Calculations on a short-circuited Ir(111)/Hf$_{0.5}$Zr$_{0.5}$O$_{2}$(111)/Ir(111) capacitor with the film in the ferroelectric Pca2_1 phase (6 cation planes thick, ordered alloy, fcc Ir strained to fit the film, abrupt single-domain model, polarization counted from cubic fluorite, with 1/2 F added for each outermost cation at its top interface, polarized away from the top interface) with PBEsol with a finer k-mesh on r²SCAN+rVV10 geometries (remark: not checked against measurements; includes any change in the interface's reconstruction) yield an energy change from the stoichiometric interface (relative to F2 at 0 K, uncorrected) of -2.38 eV per F added.

With DFT-PBEsol, we obtain for Al$_{0.67}$Sc$_{0.33}$N:Zn,O (rock salt, Zn cation fraction 4.17%, O anion fraction 4.17%) (0 GPa, Al$_{30}$Sc$_{16}$Zn$_{2}$N$_{46}$O$_{2}$ quasirandom supercell, single configuration) (remark: not checked against measurements) a cell length a of 4.222 Å.

Calculations on a Ga atom (bonded to 4 O; 3.27 Å from the defect) at an O vacancy (charge +2; the missing O was bonded to 3 Ga; nearest metals Ga at 1.6 Å, Ga at 2.5 Å, Ga at 2.7 Å, Ga at 3.2 Å and Ga at 3.3 Å) in amorphous Ga$_{2}$O$_{3}$ (a-Ga$_{2}$O$_{3}$) with DFT-r2SCAN (remark: not checked against measurements; a learned potential made the glass; without the cell's charged background, about 0.2 eV higher per unit of positive charge; with the core hole its sign may differ) yield an initial-state ΔBE(Ga 1s) vs. the Ga mean in the defect-free film of 0.29 eV and an initial-state Ga 1s core-level binding energy shift relative to the same atom in the defect-free structure of 0.09 eV.

With r²SCAN with HSE06 band edges, we obtain for Ca$_\text{In}$ in ordered In$_{0.25}$Al$_{0.75}$P (space group P-43m) (chemically ordered alloy, growth conditions giving the lowest formation energy, Δμ(Ca) = -2.4 eV, Δμ(In) = -0.52 eV with respect to elemental Ca and In) (remark: not converged with the cell's size; not checked against measurements) a formation energy E$_{f}$ of the defect with charge 0 for a Fermi level at the top of the valence band of 2.66 eV.

With RPBE on r²SCAN+rVV10 geometries, we obtain for one niobium atom on free-standing monolayer 1H-WSe$_{2}$ with a vacancy of one tungsten and all its six selenium neighbours (remark: the same calculation in r2SCAN+rVV10 missed its lab check; includes a lasting relaxation of the sheet; the empty opening is metastable) a binding energy at the most stable site, relative to the free atom (positive = bound) of 8.03 eV and an energy relative to an adatom on the pristine sheet at its deepest site of -6.81 eV.

With r²SCAN with HSE06 band edges, we obtain for Pd$_\text{Mg}$ in MgAl$_{2}$O$_{4}$ spinel an E$_{ZPL}$ (hole capture, initial charge -1) of 4.39 eV, a relaxation energy for hole capture in charge state -1 of 1.08 eV, a mean phonon energy ħω for hole capture at q = -1 of 75 meV, a lower bound on the Huang–Rhys factor S for hole capture in charge state -1 of 14.4, a crossing-point barrier for nonradiative multiphonon hole capture by the center in charge state -1 of 2.53 eV and a 300 K emission peak width (FWHM) for capture of a VBM hole by the -1 charge state of 0.71 eV.

Calculations on Al(C2H5)3 adsorbed on Al-terminated RuAl(100) precovered with 1.9 dmbd per nm² (1.61 nm² cell, dmbd: 2,3-dimethylbutadiene) with optB88-vdW//rev-vdW-DF2 (remark: the same calculation in rev-vdW-DF2 missed its lab check on clean surfaces) yield an adsorption energy, with more negative values meaning stronger binding of -1.05 eV.

Calculations on a Si atom (bonded to 3 O at 1.60 to 1.65 Å and 1 Cl at 2.01 Å; bonded to the added Cl; 4.6 Å into the amorphous SiO2 from the interface at the Si face (0001) of 4H-SiC) at a Si dangling bond (backed by three O) with added Cl (charge 0; 5.0 Å into the amorphous SiO2 from the interface at the Si face (0001) of 4H-SiC) in a stack of SiO$_{2}$/4H-SiC stack with (0001) and (000-1) interfaces with HSE06 ΔSCF (remark: atoms' shifts narrowly missed their lab check; one small model of the interface; the frozen core made Si's shifts 12% too large in test molecules; includes this model's interface dipole) yield a Si 2p core-level shift (CLS) referenced to the average binding energy inside the 4H-SiC with the defect absent of 2.50 eV.